Compound, System, Method, Remark, "min. d(Cl–Ta), adsorbate Cl to surface Ta [Å]"
SiMe3Cl adsorbed on bare Ta(110), "coverage 0.81 per nm², intact", rev-vdW-DF2, "at best metastable, as a reacted form is lower in r2SCAN+rVV10", 2.72